Calculated properties

When Mg₂Sc₂Zr in I4/mmm is calculated with DFT (PBEsol), the elastic constant C33 is 75.57 GPa, the elastic constant C44 is 57.03 GPa, the Poisson's ratio (Hill average) is 0.243, the longitudinal speed of sound in a polycrystal is 5.475 km/s, the transverse speed of sound in a polycrystal is 3.191 km/s and the elastic Debye temperature is 371.9 K.